{"formula": "Ba2PtSiO6", "sg": "P21", "xc": "r2SCAN meta-GGA", "theoretical band gap Eg [eV]": 2.33}
{"formula": "Hg3Bi2P4", "sg": "P31m", "xc": "r2SCAN+rVV10", "ρ [g cm⁻³]": 8.15, "formation energy with respect to competing phases [meV atom⁻¹]": 145, "cohesive energy (E_coh) [eV per atom]": 2.24}
{"formula": "ordered As2TeS2", "sg": "I41/amd", "xc": "r2SCAN+rVV10", "ρ [g cm⁻³]": 3.07, "formation energy with respect to competing phases [meV atom⁻¹]": 172, "cohesive energy (E_coh) [eV per atom]": 2.91}
{"formula": "orthorhombic KCN", "sg": "Pmmn", "xc": "diffusion Monte Carlo on cohesion (with LDA's fixed nodes, against r2SCAN)", "cohesive energy correction ΔE_coh from diffusion quantum Monte Carlo [eV per atom]": 0.06}